Computed values

Formula, Case, Method, Remark, Activation barrier (from the adsorbed state) [eV], Transition-state energy (relative to the separated reactants) [eV], Reverse barrier (from the adsorbed products) [eV], "Overall barrier (largest rise from any state to a later one, desorption included) [eV]"
α-cristobalite SiO2(101) with 4.9 single silanols per nm², "etch step (*NH)3SiF + HF(g) + NH3(g) → (*NH)2SiF2 + *NH2 + NH3(g) (HF breaking the Si-N back bond, with NH3 as the proton's relay; NH in place of three of the site's O neighbours), 1.63 nm² cell", r2SCAN+rVV10, this method missed its lab check on barriers; a higher saddle may lie on the way; the saddle covers only a later part of the step; the saddle covers only part of the step, 0.93, -0.68, 0.54, 1.00